DFT results

[Boltzmann equation in PET-MAD (on a structure that the potential relaxed and DFT didn't)] TiCuKSe3 (space group #36), temperature: 300: phonon mean-free-path at a normalised accumulated thermal conductivity of 0.5 at room temperature (Peierls–Boltzmann equation, ML interatomic potential) = 9.2 nm